DFT results

formula	space group	system	functional	remark	r2SCAN Boltzmann-transport lattice thermal conductivity κ_lat at 300 K, averaged over x, y and z, with the mass of one element artificially changed [W/(m·K)]	lattice thermal conductivity along the most conductive direction at 300 K (BTE, r2SCAN, atomic mass of one element changed) [W/(m·K)]	κ_lat along the lowest-conductivity axis (T = 300 K, BTE, r²SCAN, mass of one atomic species changed) [W/(m·K)]	κ_lat anisotropy ratio (max/min) at 300 K from the r2SCAN phonon BTE with mass substitution on a single element	isotopically pure average lattice thermal conductivity at 300 K (r2SCAN, BTE, one element's mass changed) [W/(m·K)]	κL along a at 300 K (BTE, r2SCAN, one element's mass modified) [W/(m·K)]
CrB-type HfAl	Cmcm, orthorhombic	temperature: 300, mass of: Al, mass: 90.0	Boltzmann equation in r2SCAN, with Al's mass set to 90	without scattering by electrons; metallic, and in good metals electrons carry most of the heat; the lattice part leaves out scattering by electrons, so may be too high	8.84	12.63	5.77	2.19	8.88	8.12